DFT results

ε-dititanium nitride
functional: mBEEF
density of states within about 0.4 eV of the Fermi level: 0.483 states/eV per atom

D022 NbPd3 in I4/mmm, Re substituting for Pd (site 1 of 2), 1 in 27
functional: PBEsol
density of states within about 0.4 eV of the Fermi level: 0.559 states/eV per atom

tetragonal Ni3Pt5Si8Ge8 in I4/mmm
functional: PBEsol
density of states within about 0.4 eV of the Fermi level: 0.357 states/eV per atom
highest zone-centre vibration of the computed cell: 418.6 cm⁻¹
energy of mixing from NiSiGe and PtSiGe in the P4/mmm structure: 14.36 meV/atom

cubic Hf3AuN in Pm-3m
functional: MS2
density of states within about 0.4 eV of the Fermi level: 0.549 states/eV per atom

tetragonal MgIn2 in I4/mmm, neutral indium-site vacancy, simulation box of 27 atoms
functional: PBEsol
density of states within about 0.4 eV of the Fermi level: 0.427 states/eV per atom

LaAu2Ge2 in Fmmm
functional: PBEsol+D3(BJ)-ATM
density of states within about 0.4 eV of the Fermi level: 0.275 states/eV per atom

hexagonal Ca2MgZn3 in P63/mmc
functional: HSEsol
density of states within about 0.4 eV of the Fermi level: 0.437 states/eV per atom

LaZnIn in P63mc
functional: r2SCAN+SOC
density of states within about 0.4 eV of the Fermi level: 0.252 states/eV per atom

TaPd5Al in P4/mmm, Nb substituting for Ta, 1 in 4
functional: r²SCAN
density of states within about 0.4 eV of the Fermi level: 0.448 states/eV per atom

HfZr4NbN6 in P3m1, neutral Zr vacancy (site 3 of 4), 36-atom cell
functional: PBEsol
density of states within about 0.4 eV of the Fermi level: 0.296 states/eV per atom

tetragonal MgYAu2 in P4/mmm, neutral yttrium-site vacancy, simulation box of 32 atoms
functional: PBEsol
density of states within about 0.4 eV of the Fermi level: 0.486 states/eV per atom

monoclinic RhAu2Bi4 in C2/m, neutral bismuth-on-rhodium antisite, simulation box of 28 atoms
functional: optB88-vdW
density of states within about 0.4 eV of the Fermi level: 0.481 states/eV per atom

LaCoPbGeSi in Imm2
functional: r2SCAN+rVV10
density of states within about 0.4 eV of the Fermi level: 0.386 states/eV per atom
energy of mixing from LaCoGe2Si and LaCoPb2Si in the I4mm structure: 46.08 meV/atom

monoclinic Ba3Au8Sn3 in C2/m, copper replacing gold (8-fold site), with 12.5% copper
functional: r2SCAN+SOC
density of states within about 0.4 eV of the Fermi level: 0.404 states/eV per atom

orthorhombic BaZnGe in Cmcm
functional: r²SCAN
density of states within about 0.4 eV of the Fermi level: 0.278 states/eV per atom

PbMn2O6 in P-31m, V substituting for Mn, 1 in 6
functional: MVS
remark: not the ground state
density of states within about 0.4 eV of the Fermi level: 0.160 states/eV per atom
spin polarisation near the Fermi level: 1.11 %
net spin moment of the cell: 15.09 μB
largest spin moment on one atom: 3.043 μB

TaSi2 in P3212, Mn substituting for Ta, 1 in 9
functional: PBEsol
density of states within about 0.4 eV of the Fermi level: 0.318 states/eV per atom

L10 manganese aluminum, cadmium replacing aluminum, 1 out of 16
functional: r2SCAN+rVV10
density of states within about 0.4 eV of the Fermi level: 0.546 states/eV per atom
spin polarisation near the Fermi level: -37.68 %
largest spin moment on one atom: 3.062 μB

monoclinic Ir2Cu3Al5 in C2/m, palladium replacing copper (10-fold site), 1 out of 12
functional: HSE06
density of states within about 0.4 eV of the Fermi level: 0.255 states/eV per atom

Ti3Ag3S8 in R-3m
functional: HSE06
density of states within about 0.4 eV of the Fermi level: 0.243 states/eV per atom

orthorhombic Hf2Zr2SiC2 in Cmcm
functional: r2SCAN+SOC
density of states within about 0.4 eV of the Fermi level: 0.421 states/eV per atom

Pt3Al in I4/mcm
functional: r2SCAN+D3(BJ)-ATM
density of states within about 0.4 eV of the Fermi level: 0.476 states/eV per atom

tetragonal Y2Ir3GaSi4 in P-4m2, neutral gallium-on-iridium antisite (5-fold site), simulation box of 30 atoms
functional: mBEEF
remark: doubtful: the average over energy may be far from the value at the Fermi level itself, and can even change the other way
density of states within about 0.4 eV of the Fermi level: 0.390 states/eV per atom

orthorhombic Ta3V2Ni in Cmmm
functional: r2SCAN-L
density of states within about 0.4 eV of the Fermi level: 1.171 states/eV per atom